Computed values

tetragonal Y₃Ru₂Cd in #123 was studied in SCAN (remark: doubtful: it includes the strain energy of another functional's geometry), where its E_f equals -0.43 eV per atom.
Within HSE, trigonal ordered Cs₁.₅Rb₀.₅KBi in #156 is found to have a cell volume per atom of 53.1 A^3/atom.